formula  space group  system  method  remark  formation energy [eV]
MgCu6Si2  P4/mmm  Mg_i⁰, 36-atom supercell, referenced to the pure elements  rev-vdW-DF2  doubtful: it includes the strain energy of another functional's geometry  0.86
SnGeSi  P-3m1  Va_Ge⁰, 24-atom supercell, referenced to the pure elements  PET-OMat-S (machine-learned potential)  -  -0.55
SnHfGe2O7  C2  F_i⁰, 33-atom supercell, referenced to the pure elements  HSE06  -  -1.77
Ta3Mo2  I4/mmm  H_i⁰, 25-atom simulation cell, Mo-rich chemical potentials  HSE06  doubtful: it includes the strain energy of another functional's geometry  -0.50
ordered CdS0.6Se0.4  C2  S_i⁰, 30-atom supercell, referenced to the pure elements  SevenNet-0 (machine-learned potential)  -  1.17
Rb2FeI4  P21  Va_I⁰ (site 1 of 4), 28-atom supercell, referenced to the pure elements  PBEsol  -  2.05
Hf5S5Se3Te2  Cm  Va_S⁰ (site 3 of 5), 30-atom supercell, referenced to the pure elements  mBEEF  doubtful: it includes the strain energy of another functional's geometry  4.03
Ti2PdIn  P4/mmm  Va_Pd⁰, 32-atom supercell, referenced to the pure elements  PET-OMAD-S (machine-learned potential)  -  2.52